Relaxed structures from a DFT study of the reaction H2O* → OH* + H* on Ru/Si-terminated CsCl-type RuSi(110) precovered with 13.4 O per nm²

They can include metastable forms and reference structures, such as a clean host or a free molecule. Learned potentials proposed many of the starting structures, and made any amorphous part.

A slab (O13Ru32Si32), relaxed in rev-vdW-DF2 with the first 32 atoms held:
77
Lattice="10.1525 0 0 -3.3842 9.5719 0 0 0 22.5" pbc="T T F"
Ru 0.846 1.196 6
Si 3.384 1.196 6
Ru 5.922 1.196 6
Si 8.46 1.196 6
Si 0 3.59 6
Ru 2.538 3.59 6
Si 5.076 3.59 6
Ru 7.614 3.59 6
Ru -0.846 5.982 6
Si 1.692 5.982 6
Ru 4.23 5.982 6
Si 6.768 5.982 6
Si -1.692 8.375 6
Ru 0.846 8.375 6
Si 3.384 8.375 6
Ru 5.922 8.375 6
Si 0 0 8.072
Ru 2.538 0 8.072
Si 5.076 0 8.072
Ru 7.614 0 8.072
Ru -0.846 2.393 8.072
Si 1.692 2.393 8.072
Ru 4.23 2.393 8.072
Si 6.768 2.393 8.072
Si -1.692 4.786 8.072
Ru 0.846 4.786 8.072
Si 3.384 4.786 8.072
Ru 5.922 4.786 8.072
Ru -2.538 7.179 8.072
Si 0 7.179 8.072
Ru 2.538 7.179 8.072
Si 5.076 7.179 8.072
Ru 2.541 3.608 10.037
Ru 7.637 3.597 10.021
Ru -0.843 5.994 10.029
Ru 4.23 5.999 10.043
Ru 5.873 8.346 10.042
Ru 0.863 8.363 10.031
Ru 0.818 1.163 10.06
Si 3.417 1.208 10.13
Ru 5.928 1.202 10.058
Si 8.432 1.217 10.122
Si 0.009 3.591 10.105
Si 5.106 3.605 10.119
Si 1.716 6.004 10.126
Si 3.331 8.431 10.118
Si 6.875 5.971 10.178
Si -1.627 8.388 10.235
Si 5.108 7.107 12.036
Ru -0.829 2.422 12.081
Ru 4.316 2.502 12.128
Ru 0.809 4.816 12.116
Ru 5.863 4.834 12.066
Ru 7.509 7.34 12.108
Ru 4.333 9.505 12.092
Ru 2.665 0.095 12.168
Ru 2.612 7.067 12.185
Si 0.402 0.409 12.857
O -0.903 4.248 13.033
O 0.734 6.618 12.983
O 7.733 1.689 13.13
O 2.733 1.935 13.202
Si 7.926 5.216 13.222
O 2.739 8.844 13.208
O 4.292 4.266 13.32
Si 6.343 2.538 13.386
Si 1.443 2.913 13.448
Si 2.959 5.183 13.542
O 6.267 8.766 13.471
Si 4.705 0.061 13.63
Si -0.397 7.712 13.561
O 0.369 1.755 13.996
O 6.907 4.018 14.028
O -1.585 6.561 14.108
O 5.373 1.487 14.301
O 1.931 4.162 14.453
O 0.555 8.553 14.695
